DFT results

## PbFCl-type PrOCl (P4/nmm), (100) surface, 4.0 Å film
PBE results
remark: doubtful: the gap is so narrow that the bands may be crossed or inverted
theoretical E_gap: 0.03 eV

## AsNbPTa (Imm2), (010) surface, slab thickness = 3.4 Å
revPBE results
remark: doubtful: the gap is so narrow that the bands may be crossed or inverted
theoretical E_gap: 0.14 eV